DFT results

r²SCAN predicts that GdMg$_4$Cu$_2$Au$_2$ [I4/mmm] has a net magnetic moment μ of 0.00 Bohr magnetons per atom.